Calculated properties

amorphous Ta93Ti7 oxide; r2SCAN+rVV10 (remark: a learned potential made the glass); average BEC of O -2.52 e; average BEC of Ta 6.28 e; average BEC of Ti 5.13 e
glassy germanium-antimony-selenium (17 at.% Ge, 50 at.% Sb and 33 at.% Se); r2SCAN+rVV10 (remark: a learned potential made the glass; its conductivities tend to be high); Cahill–Pohl κ_min at 300 K 0.30 W/(m·K); κ_min (Cahill-Pohl, high-T limit) 0.30 W/(m·K); speed of sound (longitudinal) 2.52 km s⁻¹; transverse elastic wave velocity 1.38 km s⁻¹
glassy Hf26.9La11.5O42.5N19.1; r2SCAN+rVV10 (remark: a learned potential made the glass); harmonic phonon specific heat at 100 K 0.125 J g⁻¹ K⁻¹; harmonic phonon specific heat at 150 K 0.177 J g⁻¹ K⁻¹; harmonic phonon specific heat at 200 K 0.217 J g⁻¹ K⁻¹; harmonic phonon specific heat at 250 K 0.246 J g⁻¹ K⁻¹; harmonic phonon specific heat at 300 K 0.266 J g⁻¹ K⁻¹; harmonic phonon specific heat at 400 K 0.293 J g⁻¹ K⁻¹
glassy Ge2Si5Se3; r2SCAN+rVV10 (remark: a learned potential made the glass; this method failed its lab check; its conductivities tend to be low); Allen-Feldman thermal conductivity at 300 K 0.275 W/(m·K); thermal diffusivity (300 K) 0.182 mm²/s
glassy In20.1Ge10.6Ga7.2O62.1; r2SCAN+rVV10 (remark: a learned potential made the glass); Cahill–Pohl κ_min at 300 K 0.91 W/(m·K); κ_min (Cahill-Pohl, high-T limit) 1.0 W/(m·K); speed of sound (longitudinal) 4.98 km s⁻¹; transverse elastic wave velocity 2.52 km s⁻¹
glassy germanium-tellurium-selenium (28 at.% Ge, 23 at.% Te and 49 at.% Se); r2SCAN+rVV10 (remark: a learned potential made the glass); ρ 4.58 g/cc
glassy In36.7Sn2.8O60.6; r2SCAN with HSE06's shift (remark: a learned potential made the glass); index of refraction (n) for 633 nm light 2.160
glassy B28.2Ca8.6Si4.1O59.1; r2SCAN+rVV10 (remark: a learned potential made the glass); harmonic phonon specific heat at 500 K 1.09 J g⁻¹ K⁻¹; harmonic phonon specific heat at 600 K 1.17 J g⁻¹ K⁻¹